{"compound": "Ti2AlN", "space_group": "P63/mmc, #194", "method": "r²SCAN", "thermal pressure at 300 K (a) [MPa/K]": 3.7, "thermal pressure at 300 K (b) [MPa/K]": 3.7, "thermal pressure at 300 K (c) [MPa/K]": 3.2}
{"compound": "Sr2EuRuO6", "space_group": "P21/c, #14", "method": "r²SCAN", "rms displacement at 298 K (Sr, a) [Å]": 0.090, "rms displacement at 298 K (Sr, b) [Å]": 0.090, "rms displacement at 298 K (Sr, c) [Å]": 0.089, "rms displacement at 298 K (Eu, a) [Å]": 0.068, "rms displacement at 298 K (Eu, b) [Å]": 0.065, "rms displacement at 298 K (Eu, c) [Å]": 0.068}
{"compound": "ordered ZnSe0.5S0.5", "space_group": "P3m1, #156", "system": "at T = 300 K", "method": "r²SCAN", "cubic forces at classical thermal displacements percent of harmonic": 21, "four phonon percent of heat carrying phonons scattering": 14, "tunnelling percent of conductivity": 0.00}
{"compound": "Ag2GaS3", "space_group": "Cc, #9", "system": "at T = 300 K", "method": "r²SCAN", "cubic forces at classical thermal displacements percent of harmonic": 25, "four phonon percent of heat carrying phonons scattering": 23, "tunnelling percent of conductivity": 9}